DFT-r2SCAN run on InAl2N3 (Cmc21) finished: ρ = 4.92 g/cm3, energy above the convex hull of competing phases = 8 meV atom⁻¹, cohesive energy E_c = 5.11 eV atom⁻¹